DFT results

cubic Li2S(110) surface, 4.0 Å thick by hybrid DFT (HSE06) -> VBM depth below vacuum 5.95 eV
TiC (R-3m), neutral Ti vacancy, under +3% of biaxial strain in the (111) plane, 32-atom cell, C-rich by DFT (r2SCAN) -> energy of formation 7.08 eV
In4Ga2Se3S3, 2D form by DFT (PBE) -> CBM depth below vacuum 4.54 eV
Nb5CN4(110) surface (I4/m), 4.9 Å thick by DFT (PBE) (remark: doubtful: it includes the strain energy of another functional's geometry) -> surface energy per unit area 1.66 J/m^2
GaAlO3 (R-3), (10-11) surface, 12.1 Å film by HSE06@PBE -> CBM depth below vacuum 3.89 eV
Zr4Si5Ge3 (Cm) by DFT (PBEsol) -> theoretical energy band gap 0.00 eV
beta-Ga2O3(100) surface (C2/m), 11.9 Å thick by DFT (PBE) (remark: doubtful: it includes the strain energy of another functional's geometry) -> surface energy per unit area 0.43 J/m^2
Sn3SiGe2 (Imm2), As substituting for Ge (next to 2 Ge and 2 Sn), 10% As by DFT (PBEsol) -> unit-cell edge length a 4.280 Å, cell length b 4.321 Å, c 18.21 Å, average of the 4 shortest interatomic distances from the doping site 2.634 Å, relative variation of the volume per atom 0.677 %
Ga4AlAs4Sb(100) surface (Imm2), 8.3 Å thick by DFT (PBE) -> VBM depth below vacuum 4.75 eV
Sn2CGe (P-4m2), neutral Sn-on-Ge antisite, 32-site supercell, all Δμ = 0 relative to the elemental phases by DFT (PBE) -> energy of formation 0.69 eV
Sb2Se3, neutral Sb vacancy (3-fold site) in a sheet, 30-atom cell, Se-rich by DFT (PBE) -> energy of formation 1.49 eV
TiZrNTe2, substitutional vanadium on the Zr site in a sheet, 1 out of 7 by PET-OMAD-S (machine-learned potential) -> ΔE_sub 1.53 eV
Ru (Fm-3m), (111) surface, 4.4 Å film by DFT (r2SCAN) (remark: doubtful: it includes the strain energy of another functional's geometry) -> surface energy per unit area 2.40 J/m^2
In4NP2As (R3m) by DFT (PBEsol) -> unit-cell edge length a 4.030 Å, c 39.88 Å, volumetric mass density 5.419 g cm⁻³, mean nearest-neighbour distance 2.411 Å, minimum distance between any two atoms 2.159 Å
TiCo2Al (P4/mmm) by vdW-DF-cx -> D(E) averaged from about 0.2 eV below to about 0.2 eV above E_F 0.686 states/eV per atom, Fermi-surface average of v_F 2.850 10⁵ m/s
ordered Ta0.5Nb0.5C(11-20) surface (R-3m), 4.7 Å thick by DFT (PBEsol) -> surface energy per unit area 3.65 J/m^2